Simulation summary

Ca4Co3NiO4 (Fmmm) was studied in PBEsol, where its magnetic moment equals 0.25 μB per atom.

A neutral Sb vacancy (site 5 of 6) in InGaAl4Sb6 (P1) (24-atom cell, from the pure elements) was studied in HSE06 (remark: doubtful: it includes the strain energy of another functional's geometry), where its formation enthalpy equals 3.32 eV.